Computed values

formula & symmetry & system & theory & result & experiment \\
\hline
KAsHf2O6 & Amm2 & - & r²SCAN+rVV10 & theoretical min. direct gap 4.163 eV & - \\
C10F8 & P21/c & - & HSE06+D3 & theoretical min. direct gap 4.078 eV & - \\
Te (tellurium) & R-3 & at 1.5 GPa & HSE06+D3 & theoretical min. direct gap 1.023 eV; hole conductivity effective mass (directional harmonic mean) 0.173 m₀ & Te (P3121) at ambient pressure: band gap = 0.33 eV (0 K), hole mass = 0.19 m_e \\
Ti$_{2}$Si$_{5}$C$_{7}$ & R3m & - & PBEsol & theoretical min. direct gap 1.150 eV & - \\
AgCNS & C2/c & +1.5% uniaxial strain along [100] & GW (G0W0 from r²SCAN) & theoretical min. direct gap 4.131 eV & - \\
K$_{2}$AuCuTe$_{2}$ & C2/m & - & r2SCAN & theoretical min. direct gap 1.637 eV & - \\
C$_{4}$H$_{20}$Cl$_{6}$Ir$_{2}$O$_{6}$ & P-1 & +3% uniaxial strain along [100] & HSE12 & theoretical min. direct gap 4.313 eV & - \\
C6H5NO3 & P21/m & at 4 GPa & r²SCAN+D3(BJ)-ATM & theoretical min. direct gap 2.840 eV & - \\
8H-silicon carbide & - & -1.6% biaxial strain in the (11-20) plane & HSE06 & theoretical min. direct gap 3.847 eV; hole conductivity effective mass (directional harmonic mean) 0.555 m₀; elastic strain energy 9.803 meV atom⁻¹; average in-plane stress (σ$_{xx}$ + σ$_{yy}$)/2 (tensile > 0) -9.659 GPa & unstrained SiC (3C, F-43m): smallest direct gap = 6.0 eV (298 K); unstrained SiC (alpha, wurtzite, P63mc): hole mass = 1 m_e (300 K) \\
InB$_{3}$SbAs$_{3}$ & P1 & - & HSE06 & theoretical min. direct gap 0.385 eV & - \\
ordered Cd$_{0.6}$Hg$_{0.4}$S$_{0.6}$Te$_{0.4}$ & I-4m2 & - & HSE06 & theoretical min. direct gap 0.717 eV & - \\
Pb$_{2}$MgS$_{3}$ & Amm2 & - & HSE06 & theoretical min. direct gap 1.474 eV & - \\